First-principles data

Calculations on the initial uptake of (cyclopentadienyl)trimethoxohafnium with no inhibitor on model Cu native oxide (Cu2O(100), [μ-OH] = 5.6 nm⁻²) vs. a-SiO2 ([OH] = 4.1 nm⁻²) (10 Pa precursor partial pressure) with transition-state theory on optB88-vdW//r²SCAN+rVV10 (no better than guessing on published processes) (remark: r2SCAN+rVV10 missed its lab check on sticking probabilities; first steps on ideal surfaces, not a film's selectivity; one patch of a glass that a learned potential made; the slab has a lower form; this approach missed its lab check on selectivity) yield a log₁₀(r(oxidised Cu)/r(SiO2)), T = 150 °C of 0.0, a log₁₀(r(oxidised Cu)/r(SiO2)), T = 250 °C of 0.0 and a log₁₀(r(oxidised Cu)/r(SiO2)), T = 350 °C of -0.2.
Calculations on an (100)-oriented 180° domain boundary in polar orthorhombic HfO2, space group Pca2_1 (with the tetragonal pattern reversed and the polar layers in register, at -1% biaxial strain across the polar axis) with DFT (r2SCAN) (remark: not checked against measurements) yield a σDW of 246.8 mJ/m², a barrier for the whole wall to move one step with oxygen crossing the cation plane of 34.2 mJ/m² and a ΔP across the domain wall (oxygen crossing the cation plane) of 136.8 μC cm⁻².
With rev-vdW-DF2, we obtain for CH3C(CH2)CH2 adsorbed on Al/Rh-terminated RhAl(110) a q_Bader(ads) of -0.23 e, a Δφ on adsorption at 1.01 nm² per adsorbate of -0.68 eV and a highest-frequency harmonic mode of the adsorbate of 3083 cm-1.
Calculations on the transition state of the gas-phase abstraction Ru(cymene)(tmm) + H → Ru(cyclo[C(CH(CH3)2)CHCHC(CH2)CHCH])(tmm) + H2 (doublet path; cymene: p-cymene, tmm: trimethylenemethane) with ωB97X-D3(BJ) yield a magnitude of ν_imag of 1512 cm-1, a total Hirshfeld charge of the reactant 1 fragment of 0.04 e and a Nα − Nβ on the first reactant fragment of 0.54.
With transition-state theory on r²SCAN-D4//PBE0-D3(BJ), we obtain for the gas-phase reaction V(NEt2)4 → V(NHEt)(NEt2)3 + C2H4 (remark: not checked against measurements) a log10 k∞ (s⁻¹) at 200 °C of -14.7, a log10 k∞ (s⁻¹) at 300 °C of -9.8 and a log10 k∞ (s⁻¹) at 400 °C of -6.4.
Calculations on SiHBr2* → SiBr2* + H* on the Si/Ti-terminated C54-TiSi2(131) surface (lattice parameters a < b < c) with rev-vdW-DF2 (remark: this method missed its lab check; a reactant or product has no intact minimum) yield an intrinsic activation energy of the surface step, from the adsorbed reactant of 0.76 eV.
Calculations on a C atom (bonded to H, C and N; C-C 1.36 Å, C-N 1.38 Å) of intact adsorbed imidazole on Ru(0001)-p(2×2)-O (θ = 1/4, hcp sites) (adsorbate coverage of 0.99 per nm²) with RPBE ΔSCF on r²SCAN+rVV10 geometries (remark: not checked against measurements) yield a core-level C 1s binding-energy shift (relative to C bonded to H, C and N in gaseous imidazole, 1.37 and 1.37 Å from its heavy neighbours, after adding the adsorbate-free surface's work function) of -0.49 eV.
With DFT (r2SCAN), we obtain for a Ti atom (bonded to 5 N at 1.97 to 2.13 Å; in the electrode's outer plane) in a stack of amorphous HfO2 sandwiched between TiN(001) electrodes (remark: one small model of the interface; the stack has a lower, rebuilt form) a ground-state QTAIM charge of Ti of 1.76 e.
Calculations on the gas-phase electron–MoCl3I collision process yielding the MoCl2I⁺ fragment ion, a neutral Cl atom and 2 free electrons with PBE0-D3(BJ)//ωB97X-D3(BJ) (remark: not checked against measurements) yield a thermochemical reaction threshold ΔE(0 K) of 12.15 eV.
With ωB97M-V//ωB97X-D3(BJ), we obtain for the abstraction reaction RuF5 + H → RuF4 + HF in the gas phase (remark: this method missed its lab check on transition metals' reaction enthalpies) an enthalpy of reaction at 298 K of -326.4 kJ/mol, a ΔG of reaction at 100 °C and 1 bar of -341.7 kJ/mol, a ΔG of reaction at 200 °C and 1 bar of -345.3 kJ/mol, a ΔG of reaction at 300 °C and 1 bar of -348.7 kJ/mol and a ΔG of reaction at 400 °C and 1 bar of -351.8 kJ/mol.
Calculations on off-center substitutional F at the Ni site in Ni2Al3 (P-3m1, trigonal) with RPBE (remark: not checked against measurements) yield an E_f − E_f,min for F sites, Ni-rich limit bounded by zero native defect formation energy of 0.00 eV, an E_f − E_f,min for F sites, Al-rich limit bounded by zero native defect formation energy of 0.00 eV and a relative formation energy of F (most stable site = 0) at chemical potentials midway between the two limits of 0.00 eV.
With r²SCAN+rVV10, we obtain for polar Pca2₁ Hf0.5Zr0.5O2 containing Gd on 6.25% of cation sites together with compensating O-site vacancies on 1.56% of O sites ((001) epitaxial film, -3% biaxial strain, alloy modeled by one Hf15Zr15Gd2O63 SQS) a Gd effective coordination number of 6.4, an average bond length lav of Gd of 2.273 Å, a Hf effective coordination number of 6.7, an average bond length lav of Hf of 2.108 Å, a Zr effective coordination number of 6.6 and an average bond length lav of Zr of 2.118 Å.
With HSE06 on r²SCAN geometries, we obtain for an In atom (bonded to 6 O; 3.83 Å from the defect) at interstitial H (charge -1; as a hydroxyl; nearest metals In at 2.5 Å, Ga at 2.6 Å, In at 2.8 Å, In at 2.8 Å and Zn at 2.9 Å) in amorphous InGaZnO4 with a low mass density of 5.53 g cm⁻³ (remark: such values missed their lab check, which had only other elements; a learned potential made the glass; it may ionize in a larger cell; metals trap two of the electrons, and in HSE06 such forms are almost never as stable as charge +1) a ¹¹⁵In nuclear quadrupole coupling constant (C_Q) of -191 MHz.
Calculations on a gain peak (mostly the As-H stretch of AsH2 bonded to Ge; the higher in wavenumber of 2 such) in the infrared difference spectrum (after less before, reacting groups only, field normal to the surface, 20 cm-1 line width) of the step AsH3(g) → AsH2* + H* (at neighbouring atoms of two dimers in one row (bare Ge and bare Ge)) on pristine Si(001)(2×1) (in-plane cell area of 2.4 nm²) with r²SCAN+rVV10 (remark: the product may have lower forms) yield a wave number (harmonic) of 2155 cm-1.
With LAK on r²SCAN geometries, we obtain for an H atom (of a hydroxyl; nearest O at 0.997 and 1.70 Å; its O has Ga at 1.91 Å (which has 4 O), Zn at 2.08 Å (5 O), In at 2.57 Å (6 O)) at interstitial H (charge +1; as a hydroxyl; nearest metals Ga at 2.3 Å, Ga at 2.5 Å, Zn at 2.7 Å, Ga at 3.3 Å and In at 3.3 Å) in non-crystalline In–Ga–Zn oxide with [In]:[Ga]:[Zn] = 2:1:2 (remark: such values missed their lab check, which had only other elements; a learned potential made the glass; includes a lasting rearrangement of the glass) a ²H C_Q of 0.203 MHz and an EFG tensor asymmetry of 0.06.
Calculations on Rh(acac)3* on Rh(111) with 7.6 H* per nm² (1.57 nm² cell, acac: acetylacetonate) with optB88-vdW//rev-vdW-DF2 (remark: the same calculation in rev-vdW-DF2 missed its lab check on clean surfaces) yield an E_ads (negative if bound) of -2.30 eV and a ΔE_ads relative to the clean surface (positive = weaker adsorption) of 0.22 eV.
With r²SCAN ΔSCF on r²SCAN+rVV10 geometries, we obtain for a surface O atom (bonded to Si; accepting an H bond from N, accepting an H bond from O; 0.4 Å below the adsorbate-free surface's top heavy atom) beside reacted Al(NMe2)3 (turned into C6H20AlN3 (with H2 from the slab, on O)) on a-SiO2 with OH coverage of 4.1 nm⁻² (adsorbate coverage of 0.69 per nm²) (remark: its lab check passed, but had no case like this; one small patch, and a learned potential made the glass; the surface is metastable, as it has a lower form; other products may be lower) a BE(O 1s) relative to E_vac of the surface prior to adsorption (single-line experimental calibration) of 535.66 eV, a binding energy offset of the oxygen 1s photoemission peak from the substrate's own peak of -2.55 eV, a ΔBE_initial(O 1s) vs. substrate peak of -2.05 eV and a final-state relaxation term in BE(O 1s) − BE(substrate O 1s) of -0.50 eV.
With HSE06 on r²SCAN geometries, we obtain for an O atom (bonded to 1 In, 1 Ga and 2 Zn at 1.90 to 2.26 Å) in non-crystalline In–Ga–Zn oxide with [In]:[Ga]:[Zn] = 2:2:1 (pristine, quenched model 1) (remark: such values missed their lab check; a learned potential made the glass; the sign means little, as η is near 1) a ¹⁷O QCC (C_Q) of -2.40 MHz.
With DFT (r2SCAN), we obtain for a Zn atom (neighbours O at 1.89, 1.95, 1.97 and 2.08 Å; nearest metal Ga at 3.04 Å; 4.85 Å from the defect) at an O vacancy (charge +1; the missing O was bonded to 2 Ga and 2 Zn; nearest metals Ga at 1.7 Å, Zn at 2.4 Å, Zn at 2.7 Å, Ga at 2.9 Å and Zn at 3.3 Å) in amorphous gallium zinc oxide with an atomic Ga:Zn ratio of 1:2 (remark: not checked against measurements; a learned potential made the glass; it may ionize in a larger cell; the isotropic part lacks core polarization; this form is never the stable one in HSE06) a contact hyperfine coupling to the Zn-67 nucleus of 12.3 MHz, a principal ⁶⁷Zn HFCC (smallest in magnitude) of 11.5 MHz, a principal value of A(⁶⁷Zn) with the second-largest magnitude of 12.1 MHz and a ⁶⁷Zn hyperfine principal value (largest in magnitude) of 13.3 MHz.
With PBEsol ΔSCF on r²SCAN+rVV10 geometries, we obtain for a surface N atom (bonded to 5 Ta, and to Si of the adsorbate; 0.6 Å below the adsorbate-free surface's top heavy atom) beside intact adsorbed SiH4 on bare cubic TaN(100), distorted (coverage 0.65 per nm²) (remark: its lab check passed, but had no case like this; the thin slab distorts; the surface is metastable, as it has a lower form; the slab is probably too thin, so it may be 0.4 eV off; at best metastable, as a reacted form is lower) a BE(N 1s) relative to the Fermi edge with single-line experimental calibration of 398.15 eV and a binding energy offset of the nitrogen 1s photoemission peak from the substrate's own peak of -0.49 eV.
With DFT-PBEsol, we obtain for Si-doped antipolar orthorhombic Pbca HfO2 with 6.25% of the cation sites occupied by Si (lattice-matched to the polar phase's (001) plane under -3% biaxial strain, own minimum-energy orientation, cation disorder from a single Hf30Si2O64 SQS) (remark: not checked against measurements) a smallest of the three pseudocubic lattice parameters of 4.838 Å, an intermediate-length cell edge in the pseudocubic setting of 5.107 Å and a longest edge of the pseudocubic cell of 5.213 Å.
Calculations on the reaction B2* → 2 B* on Si-terminated MnP-type RhSi(011) (axes b < a < c) with rev-vdW-DF2 (remark: this method missed its lab check; the saddle has no imaginary mode on a rigid slab) yield an intrinsic activation energy of the surface step, from the adsorbed reactant of 1.30 eV.
With DD-PBE0 on HSE06 geometries, we obtain for interstitial Si in 3C-SiC (F-43m) (3C polytype, charge +1, spin 1/2, about Cs symmetry, nucleus: C with 4 Si at 1.80 to 1.89 Å, 4.01 Å from the atom with the most spin) (remark: this charge is never the stable one; the state is in doubt) a carbon-13 contact hyperfine coupling of 24.0 MHz, an axial component b of the carbon-13 hyperfine tensor (A∥ = a + 2b) of 1.29 MHz and a spin density integrated over the atom's Voronoi cell of 0.014 electrons.
With rev-vdW-DF2//r²SCAN+rVV10, we obtain for the reaction [I]* + HfCl4 → Cl* + [I]HfCl3 at a full inhibitor layer of iodoethane (bound by EtI → C2H5* + I*; 2.7 per nm²) on bare copper(111) (A = 1.48 nm² per cell) (remark: not checked against measurements; from a constrained structure, not a true saddle; the products lie above the transition state; the top may be a constrained point on the way into the layer) an apparent activation energy relative to the separated reactants of -0.20 eV.